Calculated properties

Bi4Nb3O12Cl3 (P1) was studied in r2SCAN+D4, where its density equals 6.67 g/cm³. ZnMnN2 (P3m1) was studied in DFT-r2SCAN, where its bulk modulus equals 214 GPa. Within DFT-r2SCAN, WCoSi (Ama2) is found to have a heat of formation of -0.38 eV/atom. a BSBr(010) slab (Pca21) (a different cut) was studied in r2SCAN+rVV10, where its specific surface energy equals 0.31 J m-2. a GdIn6GaSe20(100) slab (P21) was studied in r2SCAN+rVV10, where its specific surface energy equals 0.27 J m-2. Within DFT-r2SCAN, Gd16Ga8O35 (P1) (remark: the magnetic order is undecided) is found to have a maximum local magnetic moment of 6.87 Bohr magnetons, a magnetization of 0.00 T and a min(E_non-FM) − E_FM of -3 meV per magnetic atom. RbK3Lu3HfO7N (Pmc21) was studied in r2SCAN+rVV10, where its density equals 7.08 g/cm³, its energy above the convex hull of competing phases equals 18 meV atom⁻¹ and its E_coh equals 5.87 eV/atom. Within DFT-r2SCAN, BaAl2Sn2 (Pnma) is found to have a cell volume per atom of 29.1 Å^3/atom.